crystal & symmetry & theory & centre of the filled Ba p states [eV] \\
\hline
BaCa2F6 & Immm & r2SCAN & -8.02 \\
cubic Sc$_2$BaF$_8$ & Fm$\bar{3}$m & r2SCAN & -7.50 \\